Simulation summary

amorphous Ga-Zn oxide (Ga:Zn = 1:2), Zn atom (bonded to 5 O; 3.93 Å from the defect) at an O vacancy (charge +2; the missing O was bonded to 3 Zn; nearest metals Zn at 1.8 Å, Zn at 1.9 Å, Ga at 3.0 Å, Ga at 3.1 Å and Ga at 3.2 Å)
functional: HSE06 on r2SCAN geometries
remark: such values missed their lab check; a learned potential made the glass; includes a lasting rearrangement of the glass; the sign means little, as η is near 1
quadrupole coupling C_Q of ⁶⁷Zn: 12.8 MHz

amorphous In-Zn mixed oxide with a molar In-to-Zn ratio of 1:5, Zn atom (bonded to 5 O; to 4 O without the defect; 3.75 Å from the defect) at interstitial H (charge -1; as H on metal; nearest metals Zn at 1.7 Å, Zn at 1.7 Å, Zn at 1.7 Å, Zn at 3.3 Å and Zn at 3.4 Å)
functional: HSE06 on r2SCAN geometries
remark: such values missed their lab check; a learned potential made the glass; usually not the lowest form at this charge
quadrupole coupling C_Q of ⁶⁷Zn: 19.0 MHz